Simulation summary

Task: estimate the rev-vdW-DF2 result for NH2 adsorbed on O-precovered Ru(0001) with 7.9 O atoms per nm² (1.02 nm² cell).
Answer: shortest adsorbate-to-substrate N–Ru bond distance 2.08 Å and length of the longest N-H bond within the adsorbed species 1.03 Å